Computed values

## AuPdRhZr (#47), +1.6% uniaxial strain along [010]
PBEsol results
density of states within about 0.2 eV of the Fermi level: 0.201 states/eV per atom
mean Fermi velocity: 3.598 10⁵ m/s
energy relative to the unstrained cell: 2.459 meV/atom
uniaxial stress, positive in tension: 3.100 GPa